formula  space group  case  theory  remark  isotropic ¹¹⁹Sn hyperfine coupling constant A_iso [MHz]  ¹¹⁹Sn dipolar hyperfine coupling T (A∥ = a_iso + 2T) [MHz]
rutile SnO2  P42/mnm  Sb on Sn's site next to a vacancy of Sn, charge -2, spin 1/2, about C1 symmetry, nucleus: Sn with 6 O at 2.02 to 2.08 Å, 2.06 Å from the atom with the most spin  r2SCAN on HSE06 geometries  not fully relaxed; the isotropic part lacks core polarization  263  5.44